* Pb$_{3}$CdSSe$_{3}$, two-dimensional crystal: DFT (LDA) (remark: doubtful) CBM depth below vacuum 3.86 eV
* (10-10)-oriented InSbTe$_{2}$ surface (space group R-3m), thickness t = 6.4 Å: SCAN+rVV10 CBM depth below vacuum 4.69 eV